DFT results

Task: estimate the HSE06 result for a neutral antimony vacancy in GaGeSb (P-3m1, no. 164) (simulation box of 24 atoms).
Answer: DOS within ~0.4 eV of EF 0.115 states/eV per atom

Q: What does HSE12s give for IrPrGe (Pnma, no. 62)?
A: The DOS within ~0.4 eV of EF is 0.211 states/eV per atom, the spin polarization around the Fermi energy is -1.28 % and the highest spin moment of any atom is 2.003 Bohr magnetons.

Q: What does rev-vdW-DF2 give for Pd₂Co₅Fe₃ (P3m1, no. 156)?
A: The DOS within ~0.4 eV of EF is 1.309 states/eV per atom, the spin polarization around the Fermi energy is -41.75 % and the highest spin moment of any atom is 2.594 Bohr magnetons.

Task: estimate the PBEsol result for AuRhSr₂N (P4/mmm, no. 123).
Answer: DOS within ~0.4 eV of EF 0.377 states/eV per atom